Computed values

compound, theory, shortest bond from adsorbate Mo to surface Mo [Å], shortest bond from adsorbate Cl to surface Mo [Å], shortest bond from adsorbate N to surface Mo [Å], shortest bond from adsorbate O to surface Mo [Å], longest Mo-Cl bond length within the adsorbate [Å], Mo-N bond length within the adsorbate [Å]
MoO(NH2)Cl3 adsorbate on the mixed molybdenum/nitrogen termination of beta-Mo2N(001), rev-vdW-DF2, 2.84, 2.43, 2.10, 2.00, 2.57, 2.12